{"formula": "LaRhGa₄", "sg": "Cmcm", "xc": "DFT-r2SCAN", "states at the Fermi level per eV per atom of its element (La 5d)": 0.34, "states at the Fermi level per eV per atom of its element (La 4f)": 0.089, "states at the Fermi level per eV per atom of its element (Rh 4d)": 0.30, "states at the Fermi level per eV per atom of its element (Ga 4s)": 0.044, "states at the Fermi level per eV per atom of its element (Ga 4p)": 0.20}
{"formula": "LaCo₃Ni₂", "sg": "P6/mmm", "xc": "DFT-r2SCAN", "states at the Fermi level per eV per atom of its element (La 5d)": 0.35, "states at the Fermi level per eV per atom of its element (La 4f)": 0.075, "states at the Fermi level per eV per atom of its element (Co 3d)": 1.03, "states at the Fermi level per eV per atom of its element (Ni 3d)": 0.62}
{"formula": "cubic antiperovskite Ba₃SnO", "xc": "r²SCAN+rVV10", "states at the Fermi level per eV per atom of its element (Ba 5d)": 0.029, "states at the Fermi level per eV per atom of its element (Sn 5s)": 0.00, "states at the Fermi level per eV per atom of its element (Sn 5p)": 0.021, "states at the Fermi level per eV per atom of its element (O 2p)": 0.00}
{"formula": "YAu4Zn", "sg": "C2/m", "xc": "DFT-r2SCAN", "states at the Fermi level per eV per atom of its element (Y 4d)": 0.73, "states at the Fermi level per eV per atom of its element (Au 5d)": 0.063, "states at the Fermi level per eV per atom of its element (Zn 3d)": 0.008}
{"formula": "Rb₅OBr", "sg": "C2/c", "xc": "r²SCAN+rVV10", "states at the Fermi level per eV per atom of its element (O 2p)": 0.066, "states at the Fermi level per eV per atom of its element (Br 4p)": 0.036}
{"formula": "TaMnAl", "sg": "Imma", "xc": "DFT-r2SCAN", "states at the Fermi level per eV per atom of its element (Ta 5d)": 0.24, "states at the Fermi level per eV per atom of its element (Mn 3d)": 0.32, "states at the Fermi level per eV per atom of its element (Al 3p)": 0.083}
{"formula": "NiPdAs", "sg": "P4/nmm", "xc": "DFT-r2SCAN", "states at the Fermi level per eV per atom of its element (Ni 3d)": 0.91, "states at the Fermi level per eV per atom of its element (Pd 4d)": 0.48, "states at the Fermi level per eV per atom of its element (As 4s)": 0.11, "states at the Fermi level per eV per atom of its element (As 4p)": 0.62}
{"formula": "LiNiZnGa", "sg": "F4̄3m", "xc": "DFT-r2SCAN", "states at the Fermi level per eV per atom of its element (Ni 3d)": 0.48, "states at the Fermi level per eV per atom of its element (Zn 3d)": 0.013, "states at the Fermi level per eV per atom of its element (Ga 4s)": 0.049, "states at the Fermi level per eV per atom of its element (Ga 4p)": 0.48}
{"formula": "ScMg₂Au₂", "sg": "Pmmn", "xc": "DFT-r2SCAN", "states at the Fermi level per eV per atom of its element (Sc 3d)": 1.59, "states at the Fermi level per eV per atom of its element (Au 5d)": 0.067}
{"formula": "Nb₂C", "sg": "Pnma", "xc": "DFT-r2SCAN", "states at the Fermi level per eV per atom of its element (Nb 4d)": 0.27, "states at the Fermi level per eV per atom of its element (C 2p)": 0.028}
{"formula": "Ti₄Ru₃Al", "sg": "Pmmm", "xc": "DFT-r2SCAN", "states at the Fermi level per eV per atom of its element (Ti 3d)": 0.64, "states at the Fermi level per eV per atom of its element (Ru 4d)": 0.13, "states at the Fermi level per eV per atom of its element (Al 3p)": 0.049}
{"formula": "La₅Cu₂Au₃Al₁₅", "sg": "I4mm", "xc": "DFT-r2SCAN", "states at the Fermi level per eV per atom of its element (La 5d)": 0.43, "states at the Fermi level per eV per atom of its element (La 4f)": 0.058, "states at the Fermi level per eV per atom of its element (Cu 3d)": 0.054, "states at the Fermi level per eV per atom of its element (Au 5d)": 0.048, "states at the Fermi level per eV per atom of its element (Al 3p)": 0.18}